{"formula": "InGaZnO₄ with an amorphous structure", "case": "O atom (bonded to 3 In and 1 Zn; 2.70 Å from the defect) at an O vacancy holding one H (charge -1; as H on metal; the missing O was bonded to 2 Ga and 1 Zn; nearest metals Ga at 1.5 Å, Ga at 1.5 Å, Zn at 2.0 Å, Zn at 3.8 Å and In at 3.8 Å)", "xc": "r2SCAN", "remark": "such values missed their lab check; a learned potential made the glass; metals trap two of the electrons, and in HSE06 such forms are almost never as stable as charge +1", "¹⁷O quadrupolar coupling constant C_Q [MHz]": -2.36, "quadrupole asymmetry parameter η": 0.08}
{"formula": "non-crystalline In–Ga–Zn oxide with [In]:[Ga]:[Zn] = 2:1:3", "case": "O atom (bonded to 2 In and 1 Zn; 2.73 Å from the defect) at interstitial H (charge -1; as H on metal; nearest metals In at 1.9 Å, In at 2.5 Å, In at 2.5 Å, Zn at 2.5 Å and Ga at 2.7 Å)", "xc": "r2SCAN", "remark": "such values missed their lab check; a learned potential made the glass; usually not the lowest form at this charge", "¹⁷O quadrupolar coupling constant C_Q [MHz]": 4.70, "quadrupole asymmetry parameter η": 0.18}
{"formula": "amorphous In-Ga-O with In:Ga = 2:1", "case": "O atom (bonded to 1 In and 2 Ga; 3.93 Å from the defect) at an O vacancy holding two H (charge +2; as one H on metal and a hydroxyl; the missing O was bonded to 2 In and 1 Ga; nearest metals Ga at 1.9 Å, In at 2.2 Å, In at 2.2 Å, In at 3.4 Å and In at 3.7 Å)", "xc": "r2SCAN", "remark": "such values missed their lab check; a learned potential made the glass", "¹⁷O quadrupolar coupling constant C_Q [MHz]": 6.17, "quadrupole asymmetry parameter η": 0.49}
{"formula": "non-crystalline In–Ga–Zn oxide with [In]:[Ga]:[Zn] = 2:3:1", "case": "O atom (neighbours Ga at 1.89 Å (which has 4 O), Zn at 1.93 Å (3 O), In at 2.24 Å (5 O), In at 2.32 Å (5 O); 3.08 Å from the defect) at an O vacancy with one H 6.0 Å away (charge -1; as H on metal; the missing O was bonded to 1 In and 2 Ga; the metals nearest to the vacant site are In at 2.0 Å, Zn at 2.3 Å, Ga at 2.5 Å, Ga at 3.0 Å and In at 3.1 Å)", "xc": "LAK on r2SCAN geometries", "remark": "such values missed their lab check; a learned potential made the glass; it may ionize in a larger cell; metals trap two of the electrons, and in HSE06 such forms are almost never as stable as charge +1; the sign means little, as η is near 1", "¹⁷O quadrupolar coupling constant C_Q [MHz]": 2.56, "quadrupole asymmetry parameter η": 0.94}
{"formula": "Ga₂O₃ with an amorphous structure", "case": "O atom (bonded to 4 Ga at 1.84 to 2.22 Å), defect-free quenched configuration #8", "xc": "HSE06 on r2SCAN geometries", "remark": "such values missed their lab check; a learned potential made the glass", "¹⁷O quadrupolar coupling constant C_Q [MHz]": -3.46}
{"formula": "amorphous Ga-Zn-O with Ga:Zn = 2:1", "case": "O atom (bonded to 3 Ga; 2.94 Å from the defect) at an O vacancy holding two H (charge +2; as one H on metal and a hydroxyl; the missing O was bonded to 2 Ga and 2 Zn; nearest metals Ga at 1.9 Å, Zn at 1.9 Å, Ga at 2.4 Å, Zn at 2.5 Å and Zn at 3.3 Å)", "xc": "LAK on r2SCAN geometries", "remark": "such values missed their lab check; a learned potential made the glass", "¹⁷O quadrupolar coupling constant C_Q [MHz]": 5.73}
{"formula": "amorphous In-Ga-O with In:Ga = 3:1", "case": "O atom (bonded to 3 In and 1 Ga; 3.30 Å from the defect) at an O vacancy holding two H (charge +2; as one H on metal and a hydroxyl; the missing O was bonded to 3 In and 1 Ga; nearest metals In at 2.1 Å, Ga at 2.2 Å, In at 2.2 Å, In at 2.5 Å and In at 3.4 Å)", "xc": "LAK on r2SCAN geometries", "remark": "such values missed their lab check; a learned potential made the glass", "¹⁷O quadrupolar coupling constant C_Q [MHz]": -3.05}
{"formula": "non-crystalline In–Ga–Zn oxide with [In]:[Ga]:[Zn] = 4:1:1", "case": "O atom (bonded to 2 In, 1 Ga and 1 Zn at 1.84 to 2.52 Å), defect-free quenched configuration #5", "xc": "HSE06 on r2SCAN geometries", "remark": "such values missed their lab check; a learned potential made the glass", "¹⁷O quadrupolar coupling constant C_Q [MHz]": -3.33}
{"formula": "amorphous In-Zn-O with In:Zn = 1:2", "case": "O atom (bonded to 1 In and 3 Zn; 3.04 Å from the defect) at an O vacancy holding one H (charge -1; as H on metal; the missing O was bonded to 4 Zn; nearest metals Zn at 1.6 Å, Zn at 1.6 Å, Zn at 1.8 Å, Zn at 2.1 Å and Zn at 3.3 Å)", "xc": "LAK on r2SCAN geometries", "remark": "such values missed their lab check; a learned potential made the glass; it may ionize in a larger cell; metals trap two of the electrons, and in HSE06 such forms are almost never as stable as charge +1", "¹⁷O quadrupolar coupling constant C_Q [MHz]": 1.70}
{"formula": "non-crystalline In–Ga–Zn oxide with [In]:[Ga]:[Zn] = 3:2:1", "case": "O atom (bonded to 2 In, 1 Ga and 1 Zn; 2.62 Å from the defect) at an O vacancy (charge 0; the missing O was bonded to 1 In, 1 Ga and 1 Zn; nearest metals Zn at 1.5 Å, Ga at 1.7 Å, In at 2.5 Å, In at 3.1 Å and Ga at 3.4 Å)", "xc": "LAK on r2SCAN geometries", "remark": "such values missed their lab check; a learned potential made the glass", "¹⁷O quadrupolar coupling constant C_Q [MHz]": -2.32}
{"formula": "amorphous Ga-Zn-O with Ga:Zn = 1:2", "case": "O atom (bonded to 4 Zn; 3.34 Å from the defect) at interstitial H (charge -1; as a hydroxyl; nearest metals Zn at 2.4 Å, Zn at 2.4 Å, Zn at 2.4 Å, Zn at 2.7 Å and Ga at 2.9 Å)", "xc": "LAK on r2SCAN geometries", "remark": "such values missed their lab check; a learned potential made the glass; it may ionize in a larger cell; metals trap two of the electrons, and in HSE06 such forms are almost never as stable as charge +1; includes a lasting rearrangement of the glass", "¹⁷O quadrupolar coupling constant C_Q [MHz]": -1.14}
{"formula": "amorphous Ga-Zn-O with Ga:Zn = 5:1", "case": "O atom (neighbours Ga at 1.86 Å (which has 4 O), Ga at 1.89 Å (4 O), Ga at 1.98 Å (4 O); 1.81 Å from the defect) at an O vacancy (charge +2; the missing O was bonded to 3 Ga; nearest metals Ga at 1.8 Å, Ga at 2.4 Å, Ga at 2.6 Å, Ga at 2.9 Å and Ga at 3.3 Å)", "xc": "r2SCAN", "remark": "such values missed their lab check; a learned potential made the glass; includes a lasting rearrangement of the glass", "¹⁷O quadrupolar coupling constant C_Q [MHz]": 5.74, "quadrupole asymmetry parameter η": 0.39}
{"formula": "amorphous In-Ga-O with In:Ga = 1:1", "case": "O atom (bonded to 2 In and 1 Ga; 2.14 Å from the defect) at two interstitial H from a split H2 (charge 0; as one H on metal and a hydroxyl; the metals nearest to either H are In at 1.8 Å, Ga at 2.3 Å, In at 2.7 Å, In at 2.7 Å and In at 2.8 Å)", "xc": "HSE06 on r2SCAN geometries", "remark": "such values missed their lab check; a learned potential made the glass", "¹⁷O quadrupolar coupling constant C_Q [MHz]": 4.28}
{"formula": "amorphous In-Ga-O with In:Ga = 1:5", "case": "O atom (bonded to 2 In and 2 Ga; 3.31 Å from the defect) at an O vacancy (charge 0; the missing O was bonded to 1 In and 2 Ga; nearest metals Ga at 1.5 Å, In at 1.8 Å, Ga at 2.3 Å, Ga at 3.2 Å and Ga at 3.4 Å)", "xc": "LAK on r2SCAN geometries", "remark": "such values missed their lab check; a learned potential made the glass", "¹⁷O quadrupolar coupling constant C_Q [MHz]": 2.02}
{"formula": "amorphous In-Zn-O with In:Zn = 2:1", "case": "O atom (bonded to 3 In at 2.05 to 2.14 Å), defect-free quenched configuration #5", "xc": "r2SCAN", "remark": "such values missed their lab check; a learned potential made the glass", "¹⁷O quadrupolar coupling constant C_Q [MHz]": 5.99, "quadrupole asymmetry parameter η": 0.47}
{"formula": "amorphous Ga-Zn-O with Ga:Zn = 1:1", "case": "O atom (bonded to 1 Ga and 2 Zn; 2.58 Å from the defect) at interstitial H (charge -1; as H on metal; nearest metals Zn at 1.6 Å, Zn at 2.0 Å, Zn at 3.2 Å, Ga at 3.2 Å and Zn at 3.5 Å)", "xc": "r2SCAN", "remark": "such values missed their lab check; a learned potential made the glass; usually not the lowest form at this charge", "¹⁷O quadrupolar coupling constant C_Q [MHz]": 4.92, "quadrupole asymmetry parameter η": 0.38}
{"formula": "amorphous In-Zn-O with In:Zn = 5:1", "case": "O atom (bonded to 3 In and 1 Zn; 2.99 Å from the defect) at an O vacancy (charge +2; the missing O was bonded to 3 In; nearest metals In at 2.3 Å, In at 2.5 Å, In at 3.0 Å, In at 3.6 Å and In at 3.7 Å)", "xc": "r2SCAN", "remark": "such values missed their lab check; a learned potential made the glass; includes a lasting rearrangement of the glass; the sign means little, as η is near 1", "¹⁷O quadrupolar coupling constant C_Q [MHz]": -2.82, "quadrupole asymmetry parameter η": 0.99}
{"formula": "amorphous In-Ga oxide (In:Ga = 1:2)", "case": "O atom (bonded to 1 In and 3 Ga; to 1 In and 2 Ga without the defect; 2.80 Å from the defect) at an O vacancy holding one H (charge -1; as H on metal; the missing O was bonded to 1 In and 2 Ga; nearest metals Ga at 1.6 Å, In at 1.7 Å, Ga at 2.1 Å, Ga at 3.2 Å and Ga at 3.8 Å)", "xc": "r2SCAN", "remark": "such values missed their lab check; a learned potential made the glass; metals trap two of the electrons, and in HSE06 such forms are almost never as stable as charge +1", "¹⁷O quadrupolar coupling constant C_Q [MHz]": 2.91, "quadrupole asymmetry parameter η": 0.25}
{"formula": "amorphous In-Zn oxide (In:Zn = 1:5)", "case": "O atom (bonded to 4 Zn; 3.02 Å from the defect) at an O vacancy (charge 0; the missing O was bonded to 4 Zn; nearest metals Zn at 1.6 Å, Zn at 1.7 Å, Zn at 1.8 Å, Zn at 2.5 Å and In at 3.0 Å)", "xc": "LAK on r2SCAN geometries", "remark": "such values missed their lab check; a learned potential made the glass; it may ionize in a larger cell", "¹⁷O quadrupolar coupling constant C_Q [MHz]": 1.54}
{"formula": "non-crystalline In–Ga–Zn oxide with [In]:[Ga]:[Zn] = 2:1:2", "case": "O atom (bonded to 2 Ga and 1 Zn; 2.86 Å from the defect) at an O vacancy with one H 3.2 Å away (charge -1; as H on metal; the missing O was bonded to 1 In, 1 Ga and 2 Zn; the metals nearest to the vacant site are Ga at 1.5 Å, In at 1.9 Å, Zn at 2.2 Å, In at 3.0 Å and In at 3.6 Å)", "xc": "r2SCAN", "remark": "such values missed their lab check; a learned potential made the glass; metals trap two of the electrons, and in HSE06 such forms are almost never as stable as charge +1", "¹⁷O quadrupolar coupling constant C_Q [MHz]": 5.35, "quadrupole asymmetry parameter η": 0.36}
{"formula": "non-crystalline In–Ga–Zn oxide with [In]:[Ga]:[Zn] = 1:4:1", "case": "O atom (bonded to 1 In and 2 Ga; 2.87 Å from the defect) at an O vacancy holding two H (charge 0; as two H on metals; the missing O was bonded to 3 Ga; nearest metals Ga at 2.1 Å, Ga at 2.3 Å, Ga at 2.9 Å, Zn at 3.0 Å and Ga at 3.2 Å)", "xc": "HSE06 on r2SCAN geometries", "remark": "such values missed their lab check; a learned potential made the glass; includes a lasting rearrangement of the glass; the sign means little, as η is near 1", "¹⁷O quadrupolar coupling constant C_Q [MHz]": -5.84}
{"formula": "amorphous Ga-Zn-O with Ga:Zn = 1:5", "case": "O atom (bonded to 1 Ga and 2 Zn; to 1 Ga and 3 Zn without the defect; 3.38 Å from the defect) at interstitial H (charge +1; as a hydroxyl; nearest metals Zn at 2.5 Å, Zn at 2.5 Å, Ga at 2.7 Å, Zn at 2.9 Å and Zn at 3.3 Å)", "xc": "r2SCAN", "remark": "such values missed their lab check; a learned potential made the glass", "¹⁷O quadrupolar coupling constant C_Q [MHz]": 4.76, "quadrupole asymmetry parameter η": 0.44}
{"formula": "amorphous In-Ga-Zn oxide (In:Ga:Zn = 3:1:2)", "case": "O atom (bonded to 3 In and 1 Zn; 2.02 Å from the defect) at interstitial H (charge -1; as a hydroxyl; nearest metals Ga at 2.3 Å, In at 2.6 Å, In at 2.8 Å, In at 2.8 Å and Ga at 3.0 Å)", "xc": "HSE06 on r2SCAN geometries", "remark": "such values missed their lab check; a learned potential made the glass; it may ionize in a larger cell; metals trap two of the electrons, and in HSE06 such forms are almost never as stable as charge +1", "¹⁷O quadrupolar coupling constant C_Q [MHz]": 3.76}